DFT-r2SCAN run on La2NiPtO6 [P21/c], neutral O vacancy (site 3 of 3), 40-atom cell finished: largest host-atom relaxation distance = 0.259 angstrom